Simulation summary

[RPBE on rescaled r2SCAN geometries] Ru (P6₃/mmc), C_i–P_Ru defect pair, 96-site supercell (remark: not checked against measurements; the interaction reaches far, so further shells and periodic images may matter; only an order of magnitude, with no vibrational entropy): log₁₀ K_pair at 100 °C (dilute-limit equilibrium ratio of pair concentration to the product of isolated-solute concentrations, all per host atom) = 5.1, log₁₀ K_pair at 400 °C (dilute-limit equilibrium ratio of pair concentration to the product of isolated-solute concentrations, all per host atom) = 3.2
[r²SCAN] Cu (Fm-3m), Ti-F pair (Ti on Cu's site and F on Cu's site), 108-site supercell (remark: not checked against measurements; only an order of magnitude, with no vibrational entropy): log₁₀ K_pair at 100 °C (dilute-limit equilibrium ratio of pair concentration to the product of isolated-solute concentrations, all per host atom) = 10.8, log₁₀ K_pair at 400 °C (dilute-limit equilibrium ratio of pair concentration to the product of isolated-solute concentrations, all per host atom) = 6.0
[RPBE on rescaled r2SCAN geometries] Mo (Im3̄m), H_i–P_Mo defect pair, 108-site supercell (remark: not checked against measurements; may not be converged with the k-mesh; only an order of magnitude, with no vibrational entropy): log₁₀ K_pair at 100 °C (dilute-limit equilibrium ratio of pair concentration to the product of isolated-solute concentrations, all per host atom) = 1.8, log₁₀ K_pair at 400 °C (dilute-limit equilibrium ratio of pair concentration to the product of isolated-solute concentrations, all per host atom) = 1.6
[r²SCAN] AlNi (Pm3̄m), off-center F_Ni paired with off-center O_Ni, CsCl type structure, 108-site supercell (remark: not checked against measurements; may include binding to the vacancies beside the guests; the two sharing one site, which wasn't tried, may be lower; the interaction reaches far, so further shells and periodic images may matter; only an order of magnitude, with no vibrational entropy): log₁₀ K_pair at 100 °C (dilute-limit equilibrium ratio of pair concentration to the product of isolated-solute concentrations, all per host atom) = 15.7, log₁₀ K_pair at 400 °C (dilute-limit equilibrium ratio of pair concentration to the product of isolated-solute concentrations, all per host atom) = 8.7